Simulation summary

DFT-LDA run on PdAgZn in I4mm, #107 finished: lowest ω_opt(Γ) (< 0 if imaginary) = 129.2 cm⁻¹